Computed values

amorphous oxide of In and Ga in the atomic ratio 1:1, In atom (with a share of the trapped electrons; neighbours O at 2.14, 2.18, 2.20 and 2.51 Å; nearest metal Ga at 2.67 Å; 1.65 Å from the defect) at an O vacancy (charge 0; the missing O was bonded to 1 In and 2 Ga; nearest metals Ga at 1.5 Å, In at 1.6 Å, Ga at 2.6 Å, Ga at 3.3 Å and In at 3.4 Å) / LAK ΔSCF on r²SCAN geometries (remark: not checked against measurements; a learned potential made the glass) / core-level In 3d binding-energy shift (relative to its element's mean in the defect-free film): -0.01 eV
MgO (Fm-3m), N on O's site next to Ti on Mg's site, charge 0, C4v symmetry, local vibrational mode: the only one, mainly a stretch of Ti-N / DFT-r2SCAN (remark: its lab check passed, but had no case like this) / harmonic wavenumber: 780 cm-1 / harmonic wavenumber (¹⁵N in place of ¹⁴N at the defect's N): 761 cm-1 / harmonic wavenumber (⁴⁶Ti in place of ⁴⁸Ti at a Ti 1.89 Å from the defect's N): 781 cm-1
bixbyite In2O3, Hf–vacancy defect pair (Hf_In–V_In), charge -1, spin 1/2, on the In site with 6 O at a mean 2.18 Å and the In site with 6 O at a mean 2.19 Å, about C1 symmetry, nucleus: In with 6 O at 2.06 to 2.30 Å, 2.3 Å from the atom with the most spin / DD-PBE0 on HSE06 geometries (remark: this charge is never the stable one; the isotropic part lacks core polarization) / isotropic ¹¹⁵In hyperfine coupling a: -141 MHz / axial ¹¹⁵In hyperfine coupling b (A∥ = a + 2b): -1.92 MHz
reaction Hf(cyclo[CCHCHCHCH])(N(CH3)2)3* → Hf(N(CH3)2)3* + cyclo[CCHCHCHCH]* on Si-terminated HfSi(210) (axes b < c < a) / optB88-vdW//rev-vdW-DF2 (remark: the same calculation in rev-vdW-DF2 missed its lab check; an adsorbate's ring lies on the surface, and has nearly left its metal) / activation barrier from the adsorbed reactant: 0.91 eV
the gas-phase ligand exchange SiH2Cl2 + SiH4 → SiH3Cl + SiH3Cl / r²SCAN-D4//ωB97X-D3(BJ) (remark: not checked against measurements) / activation enthalpy at 298 K (from separated reactants, singlet path): 165.1 kJ/mol
Ni3Al (Pm-3m), randomly placed Ni vacancies, 12.0 per 100 lattice sites, or 16% of the Ni sites, begun with parallel moments, atoms at rest, averaged over directions, two spin channels in parallel / LDA + Kubo-Greenwood on PBEsol geometries (remark: spin mixing could raise it; spin-orbit coupling, which is left out, would probably raise it; any ferromagnetism of this host is weak, and may not be real; a cell changed shape, which a film might not allow) / residual resistivity: 67.2 μΩ cm / residual resistivity per defect concentration: 5.6 μΩ cm per % of sites
cubic Sc2O3 (Ia-3), interstitial Pd / G₀W₀@r²SCAN + r²SCAN relaxation energies (remark: a lower state may be missing; less sure for a partly filled d or f shell; the host's gap may be too narrow; not converged with the cell's size; not checked against measurements) / transition level above valence band (+1/0): 3.08 eV
interstitial O near the interface of amorphous SiO2 on amorphous InGaZnO4, 1.8 Å into the amorphous InGaZnO4 from interface 1, bonded to 1 In + 1 Si + 1 Zn at charge +2, bonded to 1 In + 1 Si + 1 Zn at charge -2, Fermi level at the VBM of amorphous InGaZnO4, against O2 molecules / HISS (remark: one site in one model; includes a wider rearrangement of the stack; the defect moves or rebonds away from this site; not converged with the cell's size; its depth differs with its charge; not checked against measurements) / formation energy (charge -2): 5.47 eV
TaC (Fm-3m), Y diffusion by exchange with a vacancy, replacing tantalum, with a tantalum-site vacancy as its partner / DFT-r2SCAN / Bader charge of Y (at the transition state): 1.76 e / magnetic moment of Y (at the transition state): 0 μB / relaxation volume (at the transition state): 13.4 Å³ / shortest Y-C distance (at the transition state): 2.29 Å
a-Si3N4 (NH2 areal density = 4.3 nm⁻², NH areal density = 4.3 nm⁻²), etch step (*N)SiF3 + HF(g) + HF(g) → *NH + HF(g) + SiF4(g) (HF breaking the last Si-N back bond, with a second HF as the proton's relay; once the site has reacted with 2 HF; the site also has a dative bond to *NH2), target Si starting with three Si–F bonds (1.61, 1.61, 1.63 Å) and two Si–N bonds (1.73, 2.15 Å), 1.73 Å bond severed, in-plane cell area 1.16 nm² / HSE06-D3(BJ)//r²SCAN+rVV10 with a CCSD(T) cluster correction (remark: not checked against measurements; one patch of a glass that a learned potential made; one site of one small amorphous model; the surface is metastable, as it has a lower form) / co-adsorption energy of both molecules before reaction (negative if bound): -1.34 eV
amorphous In-Ga-Zn oxide (In:Ga:Zn = 2:1:3), O atom (bonded to 2 In and 2 Zn; 3.77 Å from the defect) at interstitial H (charge +1; as a hydroxyl; nearest metals Zn at 2.3 Å, Zn at 2.5 Å, Zn at 2.5 Å, Zn at 2.6 Å and Ga at 2.8 Å) / DFT-r2SCAN (remark: such values missed their lab check; a learned potential made the glass) / quadrupole coupling C_Q of ¹⁷O: 3.58 MHz / field-gradient asymmetry η: 0.14
amorphous In-Zn oxide (In:Zn = 5:1), In atom (bonded to 5 O; to 6 O without the defect; 3.52 Å from the defect) at an O vacancy holding one H (charge -1; as H on metal; the missing O was bonded to 3 In; nearest metals In at 1.9 Å, In at 2.0 Å, In at 3.4 Å, In at 3.5 Å and Zn at 3.5 Å) / LAK on r²SCAN geometries (remark: such values missed their lab check, which had only other elements; a learned potential made the glass; it may ionize in a larger cell; metals trap two of the electrons, and in HSE06 such forms are almost never as stable as charge +1) / quadrupole coupling C_Q of ¹¹⁵In: -266 MHz
reconstructed bare monoclinic HfO2(001) with 2.8 nm⁻² of O sites then each taken by 2 F, recoil ejection of HfF from the surface, HfF (bridging ligands included) given a 21.16 eV kick normal to and out of the surface, 4 Hf-O, 1 Hf-F and 1 F-Hf bonds to the surface, Hf lying 1.21 Å below the top atom, 1.06 nm² lateral cell, 0 K, one MD run / r²SCAN molecular dynamics / gain in potential energy (at 13.07 fs): 1.97 eV / gain in potential energy (at 23.72 fs): 3.54 eV / gain in potential energy (at 37.65 fs): 5.84 eV / gain in potential energy (at 52.64 fs): 8.49 eV / gain in potential energy (at 69.54 fs): 11.10 eV / gain in potential energy (at 90.71 fs): 11.87 eV
clean Ir(111), surface Ir atom (bonded to 9 Ir, and to N of the adsorbate; 0.1 Å above the adsorbate-free surface's top heavy atom) beside reacted SiH2(NMe2)2 (split into C4H12N2Si (on Ir) and 2 × H (on Ir)), adsorption density 0.98 nm⁻² / r²SCAN on r²SCAN+rVV10 geometries (remark: other products may be lower) / Bader charge of Ir (ground state): 0.10 e / Bader charge of Ir (with the core hole, counting its charge): -0.06 e
Cu2O (Pn-3m), C on Cu's site / DFT-HSE06 (remark: spin-orbit coupling matters here, and is left out) / transition level above valence band (+1/-1): 0.27 eV / transition level below conduction band (+1/-1): 1.76 eV
dried amorphous SiO2 surface with strained, exposed Si and a free OH density of 1.4 nm⁻², N atom (bonded to 2 C and Sn; one of 2 alike) of intact adsorbed Sn(NMe2)4, adsorption density 0.69 nm⁻² / PBEsol ΔSCF on r²SCAN+rVV10 geometries (remark: not checked against measurements; one small patch, and a learned potential made the glass; the surface is metastable, as it has a lower form) / core-level N 1s binding-energy shift (relative to N bonded to 2 C and Sn in gaseous Sn(NMe2)4): 0.91 eV
Si-N bond breaking by H2O, with assistance from H3PO4, in the water-solvated Si(OH)3-NHSi(CH3)3 cluster model of SiCN, 1 M etchant, 3 more waters treated explicitly, associative channel / r²SCAN-D4/SMD//B3LYP-D4 (remark: this method missed its lab check; the change with temperature is unreliable; ωB97M-V's Si-N barriers are far below those from measured etch rates) / log10 of the Eyring rate per bond in s⁻¹ (80 °C, 1 mol/L of etchant): 7.5 / log10 of the Eyring rate per bond in s⁻¹ (160 °C, 1 mol/L of etchant): 6.6
co-substituted antipolar Pbca-HfO2 with Gd at a cation fraction of 12.5% and F at an anion fraction of 6.25%, fully relaxed, single Hf28Gd4O60F4 SQS / HSE06 on r²SCAN+rVV10 geometries (remark: not checked against measurements) / energy relative to the polar Pca21 phase: -10.1 meV per formula unit
RhSi (P213), B20 structure, uniaxial tension along [110] / DFT-r2SCAN / volume change (at 11.1% tensile strain): 4.3 % / volume change (at 11.5% tensile strain): 4.9 % / volume change (at 12.5% tensile strain): 4.7 % / volume change (at 12.8% tensile strain): 4.6 % / volume change (at 13.1% tensile strain): 4.7 % / volume change (at 13.8% tensile strain): 4.6 %
a-In-Ga-Zn-O (In:Ga:Zn = 1:4:1) containing an F_i defect, mean over 4 sites with 1 In + 1 Ga around the defect's anion, Fermi level at the conduction band minimum, against ½F2 / DFT-HSE06 (remark: a learned potential made the glass; not checked against measurements) / formation energy (charge -1): -3.62 eV
the gas-phase dissociative ionization e⁻ + LaEt2(NH2) → LaEt(NH2) + C2H5⁺ + 2 e⁻ / r²SCAN-D4//ωB97X-D3(BJ) (remark: not checked against measurements) / thermochemical threshold energy at 0 K: 10.65 eV
bilayer of ZrSSe (Se-Zr-S from the bottom) on HfSe2 in AbC CaB stacking, stacking sequence read from the bottom up, capital letters denote anions, lattice-matched by strain / optB86b-vdW (remark: not checked against measurements) / electrostatic potential step (vacuum above minus below): 8.5 mV
amorphous In-Zn oxide (In:Zn = 1:5), O atom (bonded to 4 Zn; 2.96 Å from the defect) at interstitial H (charge -1; as H on metal; nearest metals Zn at 1.7 Å, Zn at 1.7 Å, Zn at 1.7 Å, Zn at 3.3 Å and Zn at 3.4 Å) / HSE06 on r²SCAN geometries (remark: such values missed their lab check; a learned potential made the glass; usually not the lowest form at this charge; the sign means little, as η is near 1) / quadrupole coupling C_Q of ¹⁷O: -1.90 MHz
a-SiCN:H with 21 at.% H (modeled as Si46N32C26H28), reaction Si-N + HCl → Si-Cl + H-N of one molecule with one Si-N bond, 2 typical bonds, averaged / PBE0-D3(BJ) on r²SCAN+rVV10 geometries (remark: barely checked against measurements; the glass is a bond-switching model; this glass's gap and easiest reactions may be those of defects; probably about 0.2 eV too low, to judge by coupled cluster on molecules; many such bonds gave no path; the molecule may have easier ways to react; at some sites the attacked bond doesn't fully break) / transition-state energy (relative to the free gas and the empty glass): 0.73 eV / activation barrier (from the molecule's lowest state beside the bond): 0.63 eV